Calculated properties

| Formula | System | Method | Remark | Result |
|---|---|---|---|---|
| the reaction Rh(C2H4)2(acac)* → Rh(C2H4)(acac)* + C2H4* on Rh(111) precovered with 23.5 B per nm² | 1.57 nm² cell, acac: acetylacetonate | optB88-vdW//rev-vdW-DF2 | the same calculation in rev-vdW-DF2 missed its lab check on clean surfaces' barriers; the layer has a lower arrangement that the search missed; the surface itself rearranges; the search may have missed a lower arrangement of the layer | E_TS − E(gas-phase reactant) -1.73 eV |
| step NH3* → NH2* + H* on hfac-precovered Ru(0001) (1.3 hfac/nm²) | 1.59 nm² cell, hfac: hexafluoroacetylacetonate | RPBE//rev-vdW-DF2 | any barrier to entering the layer is left out | E_TS − E(gas-phase reactant) 0.65 eV |
| reaction Mo(CH2CHCH2)Cp(CO)2* → Mo(cyclo[CCHCHCHCH])(CH2CHCH2)(CO)2* + H* on Mo(321) precovered with 1.8 CH2CHCH2 per nm² | A = 1.67 nm² | r2SCAN+rVV10//rev-vdW-DF2 | the same calculation in rev-vdW-DF2 missed its lab check on clean surfaces' barriers; the layer rearranges into a higher form than its reference, and a lower one may exist; the search may have missed a lower arrangement of the layer | E_TS − E(gas-phase reactant) -4.88 eV; coverage-induced shift of the transition-state energy from its clean-surface value, both relative to the gas phase 0.52 eV |
| reaction Ru(CO)4* → Ru(CO)3* + CO* on Al-terminated RuAl(100) precovered with 7.4 CO per nm² | A = 1.07 nm² | RPBE//rev-vdW-DF2 | - | E_TS − E(gas-phase reactant) -0.03 eV; coverage-induced shift of the transition-state energy from its clean-surface value, both relative to the gas phase 1.91 eV |
| the reaction SiH3Cl* → SiH3* + Cl* on Si-terminated CoSi2(111) precovered with 9.9 Cl per nm² | 1.12 nm² cell | rev-vdW-DF2 | this method missed its lab check on clean surfaces' barriers; the layer has a lower arrangement that the search missed; the saddle has no imaginary mode on a rigid slab; the layer rearranges into a higher form than its reference, and a lower one may exist; may include a further rebuilding of the surface; DFT didn't follow the whole path | E_TS − E(gas-phase reactant) 3.31 eV |
| dissociation of CH4* into CH3* and H* on the Si-terminated NbSi2(10-12) surface precovered with 15.6 Si atoms/nm² | A = 1.53 nm² | r2SCAN+rVV10//rev-vdW-DF2 | the same calculation in rev-vdW-DF2 missed its lab check on clean surfaces' barriers; the layer has a lower arrangement that the search missed; the layer is metastable | E_TS − E(gas-phase reactant) 1.73 eV; coverage-induced shift of the transition-state energy from its clean-surface value, both relative to the gas phase 0.89 eV |
| the reaction RuCl4* → RuCl3* + Cl* on Ru/Si-terminated CsCl-type RuSi(110) precovered with 4.1 I per nm² | 0.97 nm² cell | rev-vdW-DF2 | this method missed its lab check on clean surfaces' barriers; the saddle has no imaginary mode on a rigid slab; the layer rearranges into a higher form than its reference, and a lower one may exist | E_TS − E(gas-phase reactant) -2.32 eV; coverage-induced shift of the transition-state energy from its clean-surface value, both relative to the gas phase 1.66 eV |
| reaction Ti(N(CH3)2)4* → Ti(N(CH3)2)3* + N(CH3)2* on Si-terminated C54-TiSi2(111) precovered with 7.7 CH3 per nm² | A = 1.82 nm² | r2SCAN+rVV10//rev-vdW-DF2 | the same calculation in rev-vdW-DF2 missed its lab check on clean surfaces' barriers; the barrier may be too high, as the path starts above the reactants' lowest state; the surface itself rearranges; the layer rearranges into a higher form than its reference, and a lower one may exist | E_TS − E(gas-phase reactant) 1.72 eV |
| transfer of one hydrogen atom from CH3OH* to the surface, leaving CH3O*, on Ir(111) initially covered with 1.9 Cp rings/nm² | A = 1.61 nm² | rev-vdW-DF2 | this method missed its lab check on clean surfaces' barriers; the layer has a lower arrangement that the search missed; any barrier to entering the layer is left out | E_TS − E(gas-phase reactant) 0.06 eV |
| the reaction Si2Cl6* → 2 SiCl3* on Si-terminated PtSi(011) (axes b < a < c) precovered with 3.8 CH2CHCH2 per nm² | 1.58 nm² cell | RPBE//rev-vdW-DF2 | the barrier may be too low, as DFT didn't follow the whole path; DFT didn't follow the whole path | E_TS − E(gas-phase reactant) 2.15 eV |
| AlH(CH3)2* dissociation to Al(CH3)2* and H* on the Al/Sc-terminated Al3Sc(111) surface at a preadsorbed Br coverage of 8.6 nm⁻² | A = 1.16 nm² | optB88-vdW//rev-vdW-DF2 | the same calculation in rev-vdW-DF2 missed its lab check on clean surfaces' barriers; the saddle has no imaginary mode on a rigid slab; any barrier to entering the layer is left out | E_TS − E(gas-phase reactant) -0.88 eV |
| SiHCl3(ads) → SiCl3(ads) + H(ads) on Si-terminated tetragonal MoSi2(112), (CH3)3CN-precovered at 2.4 nm⁻² | A = 1.65 nm² | RPBE//rev-vdW-DF2 | the barrier may be too low, as DFT didn't follow the whole path | E_TS − E(gas-phase reactant) 1.23 eV |
| elementary step IrCl(CO)3* → IrCl(CO)2* + CO* on the Al/Ir termination of IrAl(110) in the presence of 15.6 preadsorbed Ir atoms/nm² | A = 1.02 nm² | r2SCAN+rVV10//rev-vdW-DF2 | the same calculation in rev-vdW-DF2 missed its lab check on clean surfaces' barriers; the barrier may be far too high, as the path may not begin at the reactant's lowest pose | E_TS − E(gas-phase reactant) -3.88 eV |
| Al(CH3)3* → Al(CH3)2* + CH3* on Al-terminated Al3Ta(110) with 8.6 CH3O nm⁻² preadsorbed | A = 1.4 nm² | RPBE//rev-vdW-DF2 | the layer has a lower arrangement that the search missed; the saddle has no imaginary mode on a rigid slab; the surface itself rearranges; the layer rearranges into a higher form than its reference, and a lower one may exist; getting through the layer probably has a higher barrier | E_TS − E(gas-phase reactant) 3.90 eV |
| elementary step AlH(CH3)2* → Al(CH3)2* + H* on NiAl(110) (Al/Ni termination) precovered with 3.0 ethylcyclopentadienyl (EtCp) per nm² | A = 1.64 nm² | r2SCAN+rVV10//rev-vdW-DF2 | the same calculation in rev-vdW-DF2 missed its lab check on clean surfaces' barriers; the layer rearranges into a higher form than its reference, and a lower one may exist; any barrier to entering the layer is left out | E_TS − E(gas-phase reactant) -1.35 eV |
| the reaction TiCl4* → TiCl3* + Cl* on Al-terminated γ-TiAl(110) precovered with 3.7 CH3CH(CH2)CH3 per nm² | 1.37 nm² cell | rev-vdW-DF2 | this method missed its lab check on clean surfaces' barriers; the barrier may be too high, as the path starts above the reactants' lowest state; the surface itself rearranges; the layer rearranges into a higher form than its reference, and a lower one may exist; may include a further rebuilding of the surface; any barrier to entering the layer is left out | E_TS − E(gas-phase reactant) -0.33 eV |